Simulation summary

Si(111) with a full top-site H termination (one H per top Si atom) after adsorbing 5.2 HCl per nm², removal of one surface atom as SiCl3(g), lateral cell area of 1.15 nm²
functional: rev-vdW-DF2//r²SCAN+rVV10
remark: not checked against measurements; a rebuilt layer, which a real surface needn't reach; an upper bound
ΔE_rem (minimum over sites found, any ligands supplied by the surface): 3.35 eV

(0001) surface of AlN, three quarters of its topmost aluminum atoms capped by NH2 and the remainder by NH3, following adsorption of 6.0 HF per square nanometer, removal of one surface atom as AlF3(g), lateral cell area of 1.00 nm²
functional: HSE06//r²SCAN+rVV10
remark: not checked against measurements; an upper bound; the polar slab has an unscreened field
ΔE_rem (minimum over sites found, any ligands supplied by the surface): 7.55 eV

initially adsorbate-free monoclinic ZrO2(-111) after uptake of 1.5 HBr per nm², removal of one surface atom as H2O(g), lateral cell area of 1.33 nm²
functional: rev-vdW-DF2//r²SCAN+rVV10
remark: not checked against measurements; an upper bound
ΔE_rem (minimum over sites found, any ligands supplied by the surface): 2.49 eV

initially clean bixbyite In2O3(111) with 5.1 O atoms per nm² each replaced by 2 Br, removal of one surface atom as InBr3(g), lateral cell area of 1.78 nm²
functional: r²SCAN+rVV10
remark: not checked against measurements; a rebuilt layer, which a real surface needn't reach; an upper bound
ΔE_rem (minimum over sites found, any ligands supplied by the surface): 0.99 eV

rearranged form of amorphous InGaZnO4 with OH, after adsorbing 6.9 HF per nm², removal of one surface atom as InF3(g), 1.16 nm² cell
functional: rev-vdW-DF2//r²SCAN+rVV10
remark: not checked against measurements; a rebuilt layer, which a real surface needn't reach; an upper bound; one patch of a glass that a learned potential made
ΔE_rem (minimum over sites found, any ligands supplied by the surface): 4.63 eV

initially clean wurtzite ZnO(10-10) surface after adsorption of 4.5 HBr molecules per nm², removal of one surface atom as ZnBr2(g), lateral cell area of 1.34 nm²
functional: RPBE//r²SCAN+rVV10
remark: not checked against measurements; an upper bound
ΔE_rem (minimum over sites found, any ligands supplied by the surface): 1.82 eV

InP(110) + 12.2 H/nm² (adsorbed on the bare surface), removal of one surface atom as InH3(g), lateral cell area of 1.47 nm²
functional: rev-vdW-DF2//r²SCAN+rVV10
remark: not checked against measurements; a rebuilt layer, which a real surface needn't reach; an upper bound
ΔE_rem (minimum over sites found, any ligands supplied by the surface): 2.77 eV

initially bare Si0.5Ge0.5(100), with buckled dimers (p(2×2)), after adsorbing 6.5 HF per nm², removal of one surface atom as SiF4(g), lateral cell area of 1.23 nm²
functional: RPBE//r²SCAN+rVV10
remark: not checked against measurements; a rebuilt layer, which a real surface needn't reach; an upper bound; one random arrangement of the alloy
ΔE_rem (minimum over sites found, any ligands supplied by the surface): 0.63 eV